monoclinic S₄SnV in P2/c | HSE06+D3(BJ) | density of states within about 0.4 eV of the Fermi energy: 0.052 states/eV per atom | spin polarisation near the Fermi level: 97.57 % | maximum atom-resolved spin moment: 1.077 Bohr magnetons
hexagonal IrRu₃ in P6̄m2, (112̄0)-oriented surface, 8.1 Å thin film | OFR2 (remark: doubtful: it includes the strain energy of another functional's geometry) | surface energy: 3.69 J/m2
monoclinic K₃Nb₂O₉Ta in Pm, substitutional N on the O site (NO) (site 3 of 9), 1 out of 18 | GW (G0W0@r²SCAN) | computed width of the largest electronic gap close to E_F: 0.973 eV | computed HOMO-LUMO gap: 0.973 eV
B-type scandium oxide in C2/m, substitutional Ru on the Sc site (RuSc) (site 2 of 3), 1 out of 12 | HSE06 hybrid DFT | unit-cell edge length a: 13.37 Å | length of lattice vector b: 3.179 Å | lattice constant c: 7.943 Å | mean dopant-site bond length (CN = 6): 2.114 Å | relative change in mean atomic volume: 0.226 %
hexagonal IrLa₆Sn₂ in P6̄2m, (101̄0)-oriented surface, 22.0 Å thin film | r²SCAN+SOC | computed E_gap: 0.00 eV
rhombohedral Al₂Ga₃P₃Sb₂ in R3m, (112̄0)-oriented surface, 8.1 Å thin film | HSE06 hybrid DFT | computed E_gap: 1.50 eV
rhombohedral Al₄C₆Nb₃ in R3̄m, neutral C-site vacancy (VC) (next to 3 Al and 3 Nb), 52-atom host supercell | DFT (PBEsol) | density of states within about 0.4 eV of the Fermi energy: 0.268 states/eV per atom
Sc3SiTe2 in C2/m | PET-OMat-S (machine-learned potential) | lowest ω_opt(Γ) (< 0 if imaginary): 73.35 cm-1
MgCdI4 in P2/m | HSE06+D3 | computed lowest direct bandgap: 3.172 eV
triclinic Ba₂LaO₆Ru in P1̄, substitutional Zr on the La site (ZrLa), 1 out of 4 | r²SCAN+D3(BJ) (remark: not the ground state) | net spin magnetic moment per cell: 11 Bohr magnetons | maximum atom-resolved spin moment: 1.723 Bohr magnetons
monoclinic NbTa₂Te₄ in Pm | PET-OMat-S (machine-learned potential) | polycrystalline shear modulus in the Voigt-Reuss-Hill approximation: 32.18 GPa | E_VRH: 81.78 GPa | frequency of the highest optical mode at Γ in the computed cell: 233.1 cm-1 | E_mix (ref. Nb₃Te₄ and Ta₃Te₄, both P63/m): 0.321 meV/atom | Poisson's ratio (Voigt–Reuss–Hill average): 0.271 | polycrystalline longitudinal elastic wave velocity v_l: 3.439 km/s
orthorhombic Ge₂NbSi₄W₂ in Fmm2, substitutional Mn on the Nb site (MnNb), 1 out of 4 | HISS | density of states within about 0.4 eV of the Fermi energy: 0.129 states/eV per atom